Simulation summary

When YPd3Ge in P4mm (+3% biaxial strain in the (001) plane, other dimensions held) is calculated with DFT-PBE, the density of states N(E) averaged over approximately EF ± 0.2 eV is 0.596 states/eV per atom, the strain-induced change in total energy is 18.61 meV atom⁻¹ and the mean in-plane stress σ∥ (positive = tensile) is 5.051 GPa.
We ran DFT-PBEsol on Ni4SiGe3 in Pm (+2% biaxial strain in the (010) plane) and found that its density of states N(E) averaged over approximately EF ± 0.2 eV is 0.348 states/eV per atom.
We ran DFT-PBEsol on Al2Cu in I4/mcm (at 9 GPa) and found that its density of states N(E) averaged over approximately EF ± 0.2 eV is 0.325 states/eV per atom and its enthalpy relative to the I4/mmm phase is -63.11 meV atom⁻¹.
We ran WC on FePtPdNi in Pmmm (-3.6% biaxial strain in the (010) plane, other dimensions held) and found that its density of states N(E) averaged over approximately EF ± 0.2 eV is 0.892 states/eV per atom, its mean Fermi velocity ⟨vF⟩ is 3.197 10⁵ m/s, its spin polarisation near the Fermi level is -51.24 % and its largest local magnetic moment (spin contribution) is 3.116 μ_B.
We ran DFT (r2SCAN) on ordered NbAs0.25P0.75 in C2 and found that its density of states N(E) averaged over approximately EF ± 0.2 eV is 0.111 states/eV per atom.
We ran DFT-PBEsol on IrNi3 in Pmm2 and found that its density of states N(E) averaged over approximately EF ± 0.2 eV is 1.609 states/eV per atom, its mean Fermi velocity ⟨vF⟩ is 1.943 10⁵ m/s, its spin polarisation near the Fermi level is -46.40 %, its largest local magnetic moment (spin contribution) is 0.776 μ_B, its arithmetic mean of the Voigt and Reuss shear moduli is 95.58 GPa and its modulus of elasticity (Hill average) is 254.9 GPa.
We ran DFT-PBE on a sheet of TaMoS4 (+1% uniaxial strain in its plane, at right angles to a shortest lattice vector) and found that its density of states N(E) averaged over approximately EF ± 0.2 eV is 0.439 states/eV per atom, its strain-induced change in total energy is 1.054 meV atom⁻¹ and its uniaxial stress (tension positive) is 1.149 N/m.
We ran DFT-PBE on MnFe2Ni2 in I4mm (under uniaxial strain of -1% in the [001] direction) and found that its density of states N(E) averaged over approximately EF ± 0.2 eV is 1.261 states/eV per atom, its spin polarisation near the Fermi level is 4.20 %, its largest local magnetic moment (spin contribution) is 2.339 μ_B, its strain-induced change in total energy is 0.686 meV atom⁻¹ and its applied uniaxial stress (σ > 0 for tension) is -1.800 GPa.